Simulation summary

Q: What does HSE12 give for a 2D sheet of ordered ZrSnS3.5Se0.5 [Pm] (2 layers)?
A: The theoretical E_gap is 1.31 eV.